| crystal | symmetry | case | method | result |
|---|---|---|---|---|
| NiAgAl₂ | P4/mmm | (110) face, 12.3 Å thin film | HSE06 hybrid DFT | computed band gap 0.0 eV |
| ScCu₂AlGa₂ | Cccm | - | PET-OMat-S (machine-learned potential) | Hill shear modulus 55.67 GPa; Young's modulus (Voigt–Reuss–Hill average) 139.9 GPa; highest Γ-point phonon frequency of the simulation cell 405.0 cm⁻¹; ν (Hill average) 0.257; polycrystalline longitudinal sound velocity 5.361 km s⁻¹; aggregate shear-wave velocity VS 3.066 km s⁻¹ |